First-principles data

crystal, symmetry, system, theory, remark, result
Rh-site Al at the [1-10] symmetric tilt Σ3 (111) grain boundary in CsCl-type RhAl, -, a single antisite in a boundary cell of area 0.61 nm², RPBE, not checked against measurements; the antisite atom relaxes over 1 Å off that site, min E_seg vs. substitutional solute in bulk RhAl (E_seg < 0: segregation favored) -1.70 eV
reaction Co(Me-amd)2* + H* → Co(Me-amd)* + HMe-amd* on Al/Co-terminated CoAl(110), -, "HMe-amd: N,N'-dimethylacetamidine, Me-amd: N,N'-dimethylacetamidinate", rev-vdW-DF2, "the saddle has no imaginary mode on a rigid slab; the program warned about an electronic state; the saddle is only one stage's, and another may be higher; DFT didn't follow the whole path", "transition-state Co–N bond length for the bond being broken 3.47 Å; N-H bond length in the transition state (forming bond) 1.03 Å; Q_ads^TS (Bader, net) -1.29 e; change in forward activation energy on including zero-point energy 0.10 eV"
gaseous OsCp, -, name: (cyclopentadienyl)osmium, ωB97M-V//ωB97X-D3(BJ), not checked against measurements; a structure keeps a stray imaginary mode; a ground state's spin is unsure, EA_ad 0.73 eV
Ru2Si, Pnma, stoichiometric composition, PBEsol + transition-state theory with r2SCAN vibrations, the same calculation in r2SCAN missed its lab check on diffusion in compounds; a lower path may exist, "Ea of the formula-unit net-transport diffusivity (not tracer) at 300 °C, ∥ b 3.96 eV; log10 of the mass-transport (not tracer) diffusion coefficient of whole formula units in cm²/s at 100 °C along the b axis -53.1; log10 of the mass-transport (not tracer) diffusion coefficient of whole formula units in cm²/s at 300 °C along the b axis -34.5; log10 of the mass-transport (not tracer) diffusion coefficient of whole formula units in cm²/s at 400 °C along the b axis -29.3"
reaction TaCp(CO)* → Ta(CO)* + (Cp)* on N-terminated ε-TaN(10-11), -, -, RPBE//rev-vdW-DF2, "no saddle, and the path may rise further", "barrier along the proposed path, relative to the adsorbed reactant 1.99 eV"
am-InGaZnO4, -, "Ga atom (bonded to 4 O; 3.11 Å from the defect) at an O vacancy (charge +2; the missing O was bonded to 2 Ga and 1 Zn; nearest metals Ga at 2.3 Å, Zn at 2.4 Å, Ga at 2.4 Å, Ga at 3.1 Å and In at 3.5 Å)", HSE06 on r2SCAN geometries, "such values missed their lab check; a learned potential made the glass; the sign means little, as η is near 1", gallium-71 quadrupolar coupling C_Q -16.0 MHz
reaction Ru(cymene)(tmm)* → Ru(cyclo[C(CH(CH3)2)CHCHC(CH2)CHCH])(tmm)* + H* on Ru(0001) precovered with 10.1 H per nm², -, "1.59 nm² cell, cymene: p-cymene, tmm: trimethylenemethane", rev-vdW-DF2, the search may have missed a lower arrangement of the layer, "transition-state C–H bond length for the bond being broken 1.44 Å; transition-state imaginary-mode wavenumber with immobile slab atoms, sign dropped 883 cm-1; Q_ads^TS (Bader, net) -0.09 e; change in forward activation energy on including zero-point energy -0.13 eV"
monoclinic gallium sesquioxide, -, "H_i-C_O associate, ground-state configuration in each charge state", HSE06, not checked against measurements, "P_min (q = -1, EF at VBM), lowest principal value of the elastic dipole tensor Pij (P > 0 for expansion) 8.5 eV; middle of the three eigenvalues of the elastic dipole P, charge state q = -1, Fermi level pinned at the VBM, P > 0 for expansion 9.1 eV; largest elastic dipole eigenvalue at charge -1, Fermi energy at the valence-band maximum (positive if the lattice expands) 11.0 eV"
amorphous ternary oxide containing indium and zinc in a mole ratio of 1 to 2, -, "O atom (bonded to 3 Zn at 1.85 to 1.94 Å), quenched, defect-free, sample ID 2", r2SCAN with semicore states, such values missed their lab check; a learned potential made the glass, ¹⁷O quadrupole coupling C_Q (eQV_zz/h) 4.59 MHz
gallium monoarsenide, F-43m, "Ge_Ga at the (110) APB, laterally shifted from the ideal geometry, q = +1, referenced to the corresponding bulk site", HSE06 on r2SCAN geometries (VASP), not checked against measurements, "E_site at d = 0.9 Å from the fault center (neighbors: 1 Ga, 3 As) -0.375 eV; relative energy of the site adjacent to 4 arsenic atoms at a distance of 3.0 Å from the middle of the fault 0.039 eV"
gas-phase cleavage of BH2(CO)⁺ into BH2 and CO with charge retention on CO, -, -, ωB97M-V//ωB97X-D3(BJ), "not checked against measurements; unsure, as CCSD(T) disagrees", dissociation energy D_0 7.90 eV
clean TiN(100), -, "inhibitor layer of N,N-dimethylaniline (bound by PhNMe2 → C8H10N* + ½ H2), in-plane cell area 1.78 nm²", rev-vdW-DF2//r2SCAN+rVV10, r2SCAN+rVV10 missed its lab check on layers' densities and losses; its electronic state is in doubt, maximum coverage before sites run out or added molecules gain over 0.5 eV less than the first 2.2 molecules per nm²
wurtzite GaN with In on 33.3% of the cation sites, -, "(0001) film at +3% biaxial strain, one quasi-random Ga32In16N48 cell", LDA, not checked against measurements, "low-frequency dielectric constant for E ⊥ c, clamped cell 12.16; static relative permittivity εr along c at constant strain 12.88"
amorphous In-Ga-Zn-O (In:Ga:Zn = 1:4:1), -, "O atom (bonded to 4 Ga; 3.12 Å from the defect) at interstitial H (charge +1; as a hydroxyl; nearest metals Ga at 2.4 Å, Ga at 2.5 Å, Ga at 2.6 Å, Ga at 2.6 Å and In at 2.7 Å)", LAK on r2SCAN geometries, such values missed their lab check; a learned potential made the glass, ¹⁷O quadrupole coupling C_Q (eQV_zz/h) -2.24 MHz
"NH2/OH/NH-terminated amorphous Si2N2O (1.7, 3.4 and 3.4 groups/nm², respectively)", -, "reaction N-H* + PCl3 → N-PCl2* + HCl, in-plane cell area 1.18 nm²", r2SCAN+rVV10, its edge-sharing tetrahedra may be unusually reactive; one patch of a glass that a learned potential made; the slab has a lower form, length of the new P-N bond in the product 1.66 Å
Ta in place of one Mo atom 2.3 Å below the Mo/Si-terminated tetragonal MoSi2(110) surface, -, -, rev-vdW-DF2, -, Ta z-coordinate relative to the top atoms of the clean slab (positive towards vacuum) -2.25 Å; Ta offset from the lattice site 0.06 Å; Ta–Si NN distance 2.64 Å; Ta–Mo NN distance 3.16 Å; q_Bader(Ta) 0.76 e; maximum host-atom displacement Δr_max 0.10 Å